TM gives the neutral point defect $\mathrm{F_{i}}$ in ordered Sn$_{0.125}$Si$_{0.875}$ [No. 11] (32-atom cell, Si-rich) (remark: doubtful: it includes the strain energy of another functional's geometry) an energy of formation of -2.56 eV.

PBEsol predicts that the neutral point defect $\mathrm{V_{S}}$ (next to 1 Al, 2 Cr and 1 Zn) in AlCrZnS$_{4}$ [No. 74] (28-atom cell, from the pure elements) has an energy of formation of 3.55 eV.